First-principles data

With TM, we obtain for a neutral vacancy on the K sublattice (V_K) in ordered Cs0.75K0.25Cl in Cmmm, no. 65 (32-atom supercell) a net μ_spin per cell of 0.985 Bohr magnetons and a highest spin magnetic moment among all atomic sites of 0.084 Bohr magnetons.
With DFT-r2SCAN, we obtain for Al incorporated on the Zn sublattice (Al_Zn) in Mn1 N4 P1 Zn2 in Fmm2, no. 42 (1 in every 8 substituted) (remark: doubtful) a net μ_spin per cell of 0.007 Bohr magnetons and a highest spin magnetic moment among all atomic sites of 3.669 Bohr magnetons.
Calculations on a neutral Tl interstitial in K2TlAsCl6 in R3 (30-atom cell) with DFT (LDA) yield a net μ_spin per cell of 1 Bohr magnetons and a highest spin magnetic moment among all atomic sites of 0.283 Bohr magnetons.
Calculations on Sn incorporated on the vanadium sublattice (Sn_V) (10-fold site) in O7 Sr1 V3 in Pmmn, no. 59 (1 in every 12 substituted) with DFT-PBEsol yield a net μ_spin per cell of 11 Bohr magnetons and a highest spin magnetic moment among all atomic sites of 0.735 Bohr magnetons.
Calculations on Zr substituting for Cd in zinc-blende CdTe in F-43m (1 in 16) with r2SCAN+rVV10 (remark: doubtful: the moment doesn't fit the electron count, so bands are partly filled on this k-mesh) yield a net μ_spin per cell of 1.75 Bohr magnetons and a highest spin magnetic moment among all atomic sites of 1.074 Bohr magnetons.
With r2SCAN+D3(BJ)-ATM, we obtain for P incorporated on the Te sublattice (P_Te) in Li8 N2 Te1 in I4_1md, no. 109 (1 in every 4 substituted) a net μ_spin per cell of 0.987 Bohr magnetons and a highest spin magnetic moment among all atomic sites of 0.151 Bohr magnetons.
Calculations on a neutral vacancy on the N sublattice (V_N) in Al2 B1 In1 N4 in P-42m, no. 111 (32-atom supercell) with DFT-r2SCAN yield a net μ_spin per cell of 1 Bohr magnetons and a highest spin magnetic moment among all atomic sites of 0.106 Bohr magnetons.
With r2SCAN+D3(BJ), we obtain for Se incorporated on the Cl sublattice (Se_Cl) (site 2 of 3) in Cl3 Mo1 S1 in P-1, no. 2 (1 in every 24 substituted) a net μ_spin per cell of 7 Bohr magnetons and a highest spin magnetic moment among all atomic sites of 0.777 Bohr magnetons.
With DFT-HSE06, we obtain for Cu incorporated on the Mn sublattice (Cu_Mn) in Mn1 Na2 S4 Ti1 in P2/m, no. 10 (1 in every 4 substituted) a net μ_spin per cell of 5.996 Bohr magnetons and a highest spin magnetic moment among all atomic sites of 4.447 Bohr magnetons.
With AM05, we obtain for a neutral vacancy on the La sublattice (v_La) in La2 O6 V1 Zn1 in R-3, no. 148 (30-atom supercell) a net μ_spin per cell of 0.000 Bohr magnetons and a highest spin magnetic moment among all atomic sites of 0.000 Bohr magnetons.
With r2SCAN+rVV10, we obtain for vanadium incorporated on the Sc sublattice in 2H-ScCuO2 (1 in every 8 substituted) a net μ_spin per cell of 2 Bohr magnetons.
Calculations on Re substituting for Ti in tetragonal SrTiO3 in I4/mcm (1 in 8) with DFT (LDA) (remark: doubtful: the moment doesn't fit the electron count, so bands are partly filled on this k-mesh) yield a net μ_spin per cell of 2.402 Bohr magnetons and a highest spin magnetic moment among all atomic sites of 1.390 Bohr magnetons.